Relaxed structures from a DFT study of Fe in place of Ga at the 180° domain wall on (21-30) in wurtzite GaN

They can include metastable forms and reference structures, such as a clean host or a free molecule. Learned potentials proposed many of the starting structures, and made any amorphous part.

The defect with the wall at one place (FeGa107N108, net moment 5 μB), relaxed in r2SCAN+rVV10:
216
Lattice="10.3488 0 0 0 8.4054 0 -0.0001 2.9988 28.1843" pbc="T T T"
N 2.782 0.242 0.392
N 7.957 0.243 0.392
Ga 4.758 0.259 0.4
Ga 9.932 0.26 0.4
N 0.194 2.03 0.744
Ga 2.171 2.012 0.746
N 5.369 2.031 0.744
Ga 7.345 2.012 0.746
N 2.777 5.656 1.442
N 7.952 5.656 1.442
Ga 4.757 5.661 1.453
Ga 9.932 5.661 1.453
Ga 2.149 7.442 1.75
Ga 7.323 7.442 1.75
N 0.209 7.451 1.761
N 5.384 7.451 1.762
N 2.792 2.65 2.457
Ga 4.734 2.649 2.451
N 7.967 2.65 2.457
Ga 9.909 2.649 2.45
N 0.206 4.441 2.804
Ga 2.15 4.447 2.796
N 5.38 4.441 2.805
Ga 7.324 4.447 2.795
N 2.787 8.051 3.49
Ga 4.734 8.054 3.497
N 7.962 8.051 3.49
Ga 9.909 8.054 3.497
N 0.201 1.447 3.84
Ga 2.149 1.443 3.841
N 5.375 1.448 3.84
Ga 7.324 1.443 3.841
N 2.788 5.046 4.533
Ga 4.735 5.047 4.538
N 7.962 5.046 4.533
Ga 9.909 5.047 4.537
N 0.201 6.848 4.877
Ga 2.151 6.848 4.876
N 5.375 6.848 4.877
Ga 7.326 6.848 4.875
N 2.788 2.045 5.573
Ga 4.737 2.045 5.574
N 7.962 2.045 5.573
Ga 9.911 2.045 5.573
N 0.201 3.846 5.918
Ga 2.15 3.847 5.919
N 5.375 3.846 5.92
Ga 7.324 3.847 5.918
N 2.788 7.448 6.611
Ga 4.737 7.448 6.612
N 7.962 7.448 6.611
Ga 9.911 7.449 6.611
N 0.201 0.844 6.959
Ga 2.15 0.844 6.959
N 5.375 0.844 6.96
Ga 7.324 0.844 6.959
Ga 9.911 4.447 7.65
N 2.788 4.446 7.652
Ga 4.737 4.446 7.653
N 7.962 4.447 7.652
N 0.201 6.247 7.996
Ga 2.15 6.248 7.998
N 5.375 6.248 7.998
Ga 7.324 6.248 7.997
N 2.787 1.444 8.693
Ga 4.737 1.444 8.693
N 7.962 1.444 8.692
Ga 9.912 1.444 8.693
N 0.2 3.246 9.033
Ga 2.149 3.246 9.037
N 5.375 3.245 9.038
Ga 7.324 3.245 9.036
N 2.788 6.848 9.731
Ga 4.737 6.848 9.732
N 7.962 6.847 9.731
Ga 9.911 6.846 9.73
N 0.2 8.645 10.076
Ga 2.149 8.648 10.079
N 5.375 8.649 10.08
Ga 7.324 8.648 10.078
N 2.789 3.847 10.769
Ga 4.738 3.846 10.771
N 7.962 3.845 10.769
Ga 9.911 3.846 10.768
N 0.201 5.646 11.117
Ga 2.15 5.647 11.117
N 5.376 5.646 11.118
Ga 7.324 5.646 11.118
N 2.789 9.247 11.814
Ga 4.739 9.248 11.815
N 7.962 9.248 11.813
Ga 9.912 9.246 11.812
N 0.207 2.639 12.138
Ga 2.151 2.644 12.151
N 5.373 2.646 12.156
Ga 7.321 2.644 12.15
N 2.789 6.245 12.85
Ga 4.737 6.249 12.85
Ga 9.911 6.25 12.849
N 7.962 6.245 12.851
N 0.2 8.05 13.201
Ga 2.147 8.043 13.195
N 5.375 8.047 13.203
Ga 7.322 8.044 13.195
N 2.794 3.25 13.887
Ga 4.74 3.245 13.897
N 7.954 3.249 13.886
Fe 9.914 3.244 13.895
Ga 2.151 5.046 14.243
N 5.378 5.044 14.236
Ga 7.321 5.045 14.243
N 0.212 5.061 14.241
N 2.795 8.645 14.931
N 7.971 8.644 14.932
Ga 9.91 8.649 14.944
Ga 4.735 8.654 14.944
Ga 2.172 2.032 15.242
Ga 7.345 2.029 15.241
N 0.189 2.026 15.267
N 5.362 2.035 15.253
Ga 4.759 5.68 15.949
N 2.783 5.662 15.952
N 7.956 5.66 15.951
Ga 9.932 5.679 15.952
N 0.193 7.448 16.308
Ga 2.168 7.433 16.295
N 5.37 7.45 16.302
Ga 7.345 7.432 16.295
N 2.239 2.645 17.086
N 7.41 2.641 17.085
Ga 0.264 2.656 17.102
Ga 5.435 2.659 17.093
Ga 2.849 4.414 17.439
N 4.826 4.431 17.436
Ga 8.023 4.41 17.438
N 9.999 4.428 17.439
Ga 0.262 8.061 18.149
N 2.241 8.056 18.136
Ga 5.436 8.06 18.147
N 7.416 8.055 18.136
Ga 2.87 9.842 18.444
Ga 8.044 9.841 18.444
N 4.81 9.851 18.456
N 9.983 9.85 18.462
Ga 0.284 5.049 19.145
Ga 5.459 5.049 19.143
N 7.401 5.05 19.149
N 2.227 5.051 19.15
Ga 2.87 6.848 19.49
N 4.813 6.842 19.499
Ga 8.044 6.846 19.489
N 9.987 6.841 19.5
Ga 0.284 10.454 20.196
N 2.232 10.451 20.185
Ga 5.458 10.454 20.192
N 7.406 10.45 20.185
Ga 2.87 3.844 20.534
N 4.818 3.848 20.533
Ga 8.044 3.843 20.534
N 9.993 3.848 20.535
Ga 0.283 7.447 21.233
N 2.231 7.446 21.228
Ga 5.458 7.447 21.232
N 7.405 7.446 21.227
Ga 2.868 9.248 21.57
N 4.818 9.248 21.573
Ga 8.042 9.248 21.57
N 9.992 9.248 21.575
Ga 0.282 4.445 22.268
N 2.231 4.446 22.265
Ga 5.456 4.445 22.267
N 7.405 4.446 22.265
Ga 2.869 6.247 22.613
N 4.818 6.245 22.614
Ga 8.043 6.246 22.613
N 9.992 6.245 22.615
Ga 0.28 9.848 23.311
N 2.231 9.848 23.307
Ga 5.455 9.848 23.309
N 7.405 9.848 23.307
Ga 2.871 3.244 23.648
Ga 8.045 3.244 23.648
N 4.818 3.245 23.652
N 9.993 3.245 23.652
Ga 0.282 6.848 24.346
N 2.231 6.843 24.346
Ga 5.457 6.847 24.346
N 7.405 6.843 24.346
Ga 2.871 8.643 24.688
N 4.819 8.646 24.695
Ga 8.046 8.642 24.688
N 9.993 8.646 24.696
Ga 0.282 3.844 25.39
N 2.225 3.849 25.38
Ga 5.456 3.844 25.39
N 7.4 3.849 25.38
Ga 2.871 5.642 25.736
N 4.814 5.641 25.73
Ga 8.046 5.642 25.736
N 9.988 5.641 25.73
N 2.222 9.245 26.424
N 7.396 9.245 26.424
Ga 0.283 9.255 26.436
Ga 5.457 9.255 26.436
Ga 2.849 11.036 26.732
N 4.829 11.041 26.743
Ga 8.023 11.036 26.732
N 10.003 11.041 26.744
Ga 0.261 6.279 27.441
N 2.237 6.26 27.442
Ga 5.435 6.279 27.441
N 7.411 6.26 27.442
Ga 2.848 8.032 27.786
N 4.823 8.048 27.793
Ga 8.022 8.031 27.786
N 9.998 8.048 27.793

The defect with the wall at one place (FeGa107N108, net moment 5 μB), relaxed in r2SCAN+rVV10:
216
Lattice="10.3488 0 0 0 8.4054 0 -0.0001 2.9988 28.1843" pbc="T T T"
N 2.783 0.243 0.392
N 7.957 0.242 0.392
Ga 4.758 0.259 0.4
Ga 9.933 0.259 0.399
N 0.194 2.03 0.743
Ga 2.171 2.012 0.745
N 5.369 2.031 0.743
Ga 7.345 2.012 0.745
N 2.778 5.656 1.442
N 7.952 5.656 1.442
Ga 4.757 5.661 1.453
Ga 9.932 5.66 1.453
Ga 2.149 7.442 1.75
Ga 7.324 7.442 1.749
N 0.209 7.451 1.761
N 5.384 7.451 1.762
Ga 4.734 2.649 2.45
Ga 9.909 2.649 2.45
N 2.792 2.65 2.456
N 7.967 2.65 2.455
N 0.206 4.441 2.804
Ga 2.15 4.447 2.795
N 5.381 4.441 2.805
Ga 7.325 4.447 2.795
N 2.787 8.051 3.49
Ga 4.735 8.054 3.497
N 7.962 8.05 3.49
Ga 9.909 8.054 3.497
N 0.201 1.448 3.839
Ga 2.149 1.444 3.841
N 5.375 1.448 3.84
Ga 7.324 1.444 3.84
N 2.788 5.046 4.533
Ga 4.735 5.047 4.537
N 7.962 5.046 4.533
Ga 9.91 5.047 4.536
N 0.201 6.848 4.877
Ga 2.151 6.848 4.875
N 5.376 6.848 4.877
Ga 7.326 6.848 4.875
N 2.788 2.046 5.572
Ga 4.737 2.045 5.572
N 7.963 2.046 5.572
Ga 9.912 2.046 5.572
N 0.201 3.846 5.918
Ga 2.15 3.847 5.919
N 5.375 3.846 5.92
Ga 7.325 3.847 5.919
N 2.788 7.448 6.611
Ga 4.737 7.448 6.612
N 7.963 7.448 6.611
Ga 9.912 7.449 6.611
N 0.201 0.844 6.958
Ga 2.15 0.844 6.958
N 5.375 0.844 6.959
Ga 7.324 0.844 6.958
Ga 9.911 4.447 7.65
N 2.788 4.446 7.652
Ga 4.737 4.446 7.653
N 7.962 4.447 7.652
N 0.201 6.247 7.997
Ga 2.15 6.247 7.998
N 5.375 6.248 7.999
Ga 7.324 6.248 7.998
N 2.787 1.445 8.691
Ga 4.737 1.444 8.692
N 7.963 1.445 8.691
Ga 9.912 1.445 8.691
N 0.2 3.247 9.034
Ga 2.15 3.246 9.039
N 5.375 3.245 9.039
Ga 7.324 3.246 9.038
N 2.788 6.847 9.732
Ga 4.737 6.847 9.732
N 7.962 6.847 9.732
Ga 9.912 6.847 9.73
N 0.2 8.646 10.075
Ga 2.149 8.649 10.077
N 5.375 8.648 10.077
Ga 7.324 8.648 10.076
N 2.789 3.847 10.771
Ga 4.738 3.846 10.772
N 7.962 3.846 10.771
Ga 9.911 3.848 10.768
N 0.201 5.648 11.119
Ga 2.15 5.647 11.118
N 5.376 5.647 11.12
Ga 7.325 5.647 11.119
N 2.789 9.247 11.81
Ga 4.738 9.248 11.811
N 7.962 9.249 11.809
Ga 9.911 9.247 11.809
N 0.207 2.64 12.139
Ga 2.152 2.644 12.156
N 5.374 2.644 12.157
Ga 7.324 2.644 12.156
N 2.789 6.247 12.853
Ga 4.739 6.247 12.855
N 7.963 6.247 12.854
Ga 9.913 6.25 12.854
Ga 2.148 8.048 13.194
N 5.375 8.05 13.199
Ga 7.323 8.049 13.194
N 0.2 8.054 13.197
N 2.789 3.241 13.892
Ga 4.74 3.246 13.892
N 7.951 3.241 13.893
Fe 9.914 3.245 13.891
Ga 2.152 5.043 14.236
N 5.373 5.046 14.243
Ga 7.321 5.044 14.236
N 0.206 5.062 14.245
Ga 4.737 8.647 14.938
Ga 9.911 8.644 14.938
N 2.794 8.651 14.928
N 7.968 8.652 14.929
N 0.211 2.028 15.292
Ga 2.15 2.039 15.286
N 5.378 2.038 15.279
Ga 7.321 2.039 15.286
N 2.797 5.644 15.974
N 7.971 5.644 15.972
Ga 4.736 5.653 15.985
Ga 9.909 5.653 15.987
N 0.189 7.438 16.296
Ga 2.168 7.434 16.281
N 5.365 7.439 16.292
Ga 7.344 7.434 16.281
N 2.784 2.66 16.992
Ga 4.759 2.677 16.99
N 7.956 2.658 16.993
Ga 9.932 2.676 16.992
N 0.195 4.446 17.343
Ga 2.171 4.43 17.335
N 5.37 4.447 17.343
Ga 7.346 4.43 17.335
N 2.236 8.046 18.125
N 7.41 8.045 18.125
Ga 0.26 8.064 18.134
Ga 5.435 8.062 18.133
Ga 2.847 9.816 18.48
N 4.824 9.834 18.478
Ga 8.021 9.815 18.482
N 9.996 9.834 18.483
Ga 0.261 5.059 19.187
N 2.241 5.054 19.175
Ga 5.436 5.059 19.187
N 7.416 5.053 19.175
Ga 2.869 6.84 19.483
N 4.809 6.849 19.495
Ga 8.044 6.84 19.483
N 9.983 6.849 19.496
Ga 0.283 10.452 20.187
N 2.226 10.453 20.191
Ga 5.457 10.452 20.186
N 7.399 10.453 20.192
Ga 2.869 3.845 20.528
N 4.812 3.84 20.538
Ga 8.043 3.845 20.529
N 9.987 3.84 20.538
N 2.231 7.449 21.224
N 7.405 7.449 21.224
Ga 0.284 7.452 21.231
Ga 5.458 7.452 21.231
Ga 2.869 9.246 21.576
Ga 8.043 9.246 21.576
N 4.817 9.251 21.576
N 9.992 9.251 21.577
Ga 0.283 4.444 22.271
N 2.231 4.444 22.266
Ga 5.457 4.444 22.271
N 7.405 4.444 22.266
Ga 2.867 6.246 22.609
N 4.817 6.245 22.611
Ga 8.041 6.246 22.609
N 9.992 6.246 22.611
Ga 0.28 9.848 23.311
N 2.23 9.849 23.309
Ga 5.454 9.848 23.311
N 7.404 9.849 23.309
Ga 2.87 3.245 23.648
Ga 8.044 3.245 23.648
N 4.817 3.245 23.654
N 9.992 3.245 23.654
Ga 0.282 6.848 24.344
N 2.23 6.843 24.344
Ga 5.456 6.847 24.344
N 7.405 6.843 24.344
Ga 2.871 8.642 24.689
N 4.818 8.645 24.696
Ga 8.045 8.642 24.689
N 9.993 8.645 24.696
Ga 0.282 3.844 25.391
N 2.225 3.85 25.382
Ga 5.456 3.844 25.391
N 7.399 3.849 25.381
Ga 2.871 5.643 25.734
N 4.813 5.641 25.729
Ga 8.045 5.642 25.734
N 9.987 5.641 25.729
N 2.221 9.245 26.424
N 7.396 9.245 26.424
Ga 0.282 9.254 26.436
Ga 5.457 9.254 26.436
Ga 2.848 11.036 26.733
N 4.828 11.04 26.744
Ga 8.023 11.036 26.732
N 10.003 11.04 26.744
Ga 0.26 6.278 27.44
N 2.237 6.26 27.442
Ga 5.435 6.279 27.44
N 7.411 6.26 27.441
Ga 2.848 8.031 27.786
N 4.823 8.048 27.794
Ga 8.022 8.031 27.786
N 9.997 8.048 27.793
